When Sc2PN (P4/mmm) (at 4.5 GPa) is calculated with rVV10, the frequency of the lowest Γ-point optical mode (negative values denote imaginary frequencies) is -159.0 cm^-1.
We ran r2SCAN on orthorhombic Hf2NiSi2 (Immm) (remark: without LO-TO splitting) and found that its highest phonon wavenumber at q = 0 (without LO–TO splitting) is 399 cm^-1.
Experiment gives Mo3Si (Pm-3n) a density of 8.94 g/cm³ (cubic) and a = 4.89 Å (cubic). When A15 Mo3Si is calculated with r2SCAN, the theoretical density is 9.001 g/cm3, the average nearest-neighbour interatomic distance is 2.515 Å, the a is 4.885 Å and the average Mo-site bond length (14 nearest neighbors) is 2.839 Å.
We ran BLYP+D3 on rock-salt CaO (+2% biaxial strain in the (110) plane) and found that its strain energy is 8.230 meV atom⁻¹ and its average in-plane stress (σ_xx + σ_yy)/2 (tensile > 0) is 4.640 GPa.